Calculated properties

Within GGA-PBEsol, Pb3SnIr2 [Pn-3m] (sheared by +4.5% between the [001] and [110] axes) (remark: doubtful: the k-mesh, or the interpolation on it, may be too coarse; without LO-TO splitting) is found to have a highest zone-center phonon of 143 cm⁻¹.
NaAuO2 [Cmcm] was studied in revTPSS, where its calculated smallest direct gap equals 1.731 eV.